compound  symmetry  theory  result  lab value
tetragonal AgGaMg₂S₄  I4̄2m  r2SCAN  ρ_calc 3.33 g/cm^3; energy relative to competing phases 12 meV per atom; cohesive energy (E_coh) 3.76 eV/atom  -
monoclinic HgS₃Sn  P2₁/m  r2SCAN  ρ_calc 5.66 g/cm^3; energy relative to competing phases 41 meV per atom; cohesive energy (E_coh) 2.87 eV/atom  -
orthorhombic Bi₃In₃La₂  Pmmm  r²SCAN+rVV10  ρ_calc 8.98 g/cm^3; energy relative to competing phases 24 meV per atom; cohesive energy (E_coh) 3.64 eV/atom; electronic DOS g(E_F) 0.45 per eV per atom  -
tetragonal Au₃BaSi  P4/nmm  r2SCAN  ρ_calc 11.03 g/cm^3; energy relative to competing phases -42 meV per atom; cohesive energy (E_coh) 4.01 eV/atom; electronic DOS g(E_F) 0.50 per eV per atom  -
hibonite (Al₁₂CaO₁₉)  -  r²SCAN+rVV10  ρ_calc 3.81 g/cm^3; energy relative to competing phases 5 meV per atom; cohesive energy (E_coh) 6.53 eV/atom  density = 3.79 g/cm³ (theoretical (fully dense) density)
monoclinic CuO₂Rb₃  P2₁/c  r²SCAN+U  ρ_calc 4.14 g/cm^3; energy relative to competing phases -70 meV per atom  -
orthorhombic Al₂SZr₄  Amm2  r²SCAN+rVV10  ρ_calc 5.32 g/cm^3; energy relative to competing phases 147 meV per atom; cohesive energy (E_coh) 5.67 eV/atom; electronic DOS g(E_F) 0.50 per eV per atom  -
tetragonal Ga₄MgMnSe₈  P4̄  r²SCAN+rVV10  ρ_calc 4.72 g/cm^3; energy relative to competing phases 0 meV per atom; cohesive energy (E_coh) 3.63 eV/atom  -